{"formula": "HfSiO4", "sg": "I41/amd", "case": "interstitial H", "xc": "derived from HSE06, and from the study of a defect (r2SCAN, against HSE06's band edges)", "formation energy of H⁺ at hydrogen's donor level [eV]": 2.78}
{"formula": "Zn2As2O7", "sg": "C2/c", "case": "hydrogen interstitial", "xc": "derived from HSE06, and from the study of a defect (r2SCAN, against HSE06's band edges)", "formation energy of H⁺ at hydrogen's donor level [eV]": 0.99}
{"formula": "InAlO3", "sg": "Pnma", "case": "hydrogen interstitial", "xc": "derived from HSE06, and from a hydrogen-like model (on r2SCAN's band mass), and from the study of a defect (r2SCAN, against HSE06's band edges)", "formation energy of H⁺ at hydrogen's donor level [eV]": 2.68}
{"formula": "monoclinic Ga2O3", "case": "hydrogen interstitial", "xc": "derived from HSE06, and from a hydrogen-like model (on r2SCAN's band mass), and from the study of a defect (r2SCAN, against HSE06's band edges)", "formation energy of H⁺ at hydrogen's donor level [eV]": 1.96}
{"formula": "LiZr2Sn3TaO13", "sg": "P2_1", "case": "hydrogen interstitial", "xc": "derived from HSE06, and from the study of a defect (r2SCAN, against HSE06's band edges, with one trapped carrier's self-interaction removed), and from the study of a defect (r2SCAN, against HSE06's band edges)", "formation energy of H⁺ at hydrogen's donor level [eV]": 1.76}